First-principles data

Task: estimate the GGA-PBEsol result for Mo substituting for Hf in HfTa2N [P4/nmm] (1 in 8).
Answer: DOS near E_F (about ±0.4 eV) 0.702 states/eV per atom